Simulation summary

r²SCAN+U predicts that nickel manganese oxide (Ni₃₁MnO₃₂) (space group #71) has a magnetic moment of 0.05 μB/atom.
r²SCAN+rVV10 gives Cs₇AsTe₂ (space group #10) a magnetic moment of 0.00 μB/atom.
r²SCAN+rVV10 gives W3Mo3Te8 (space group R3) a magnetic moment of 0.00 μB/atom.
r²SCAN gives scandium cobalt nickel silicide (Sc₂Co₂NiSi) (space group #63) a magnetic moment of 0.00 μB/atom.